DFT results

[HSE06 hybrid DFT] Zn3BeO4 (space group Pmn21), (100) surface, ending in O over 2 Zn, from the bulk band edges: CBM depth below vacuum = 3.41 eV
[HSE06 hybrid DFT] FeP3O11 (space group C2/c), (10-1) surface, ending in O over O, from the bulk band edges: CBM depth below vacuum = 6.65 eV
[HSE06 hybrid DFT] CuBe₂GaSe₄(1 1 0) slab (space group No. 121), outermost layer CuGaSe₂, subsurface Be₂Se₂, from the bulk band edges: CBM depth below vacuum = 2.98 eV
[r²SCAN+rVV10] HgBeTe2 (space group I-42d), (101) surface, ending in half a plane of Hg over Te, from the bulk band edges: CBM depth below vacuum = 3.83 eV
[HSE06 hybrid DFT] YCu7O12 (space group Im-3), (100) surface, ending in 2 O over 2 O and 4 Cu, from the bulk band edges: CBM depth below vacuum = 5.33 eV
[r²SCAN+U] Tutton salt K₂Ni(SO₄)₂·6H₂O(0 1 0) slab, outermost layer O, subsurface H, from the bulk band edges: CBM depth below vacuum = 1.78 eV
[r2SCAN meta-GGA] DyPS₄(1 0 1) slab (space group No. 142), outermost layer 3 S, subsurface Dy₂S₂, from the bulk band edges (remark: 4f levels left out): CBM depth below vacuum = 3.69 eV
[HSE06 hybrid DFT] RhF3 (space group R-3c), (01-12) surface, ending in half a plane of F over F and Rh, from the bulk band edges: CBM depth below vacuum = 6.49 eV
[HSE06 hybrid DFT] ZrSe₂S(0 0 1) slab (space group No. 11), outermost layer 2 Se, subsurface Zr, from the bulk band edges: CBM depth below vacuum = 4.88 eV
[HSE06 hybrid DFT] MnSb₂Te₄(0 0 1) slab (space group No. 12), outermost layer Te, subsurface Sb, Te and Mn, from the bulk band edges: CBM depth below vacuum = 3.95 eV
[HSE06 hybrid DFT] La4PdO7 (space group C2/m), (20-1) surface, ending in O over La, from the bulk band edges: CBM depth below vacuum = 3.14 eV
[HSE06 hybrid DFT] ZnAl₂Se₂S₂(1 0 0) slab (space group No. 5), outermost layer Se (out of SeS), subsurface S (out of SeS) and ZnAl₂, from the bulk band edges: CBM depth below vacuum = 4.09 eV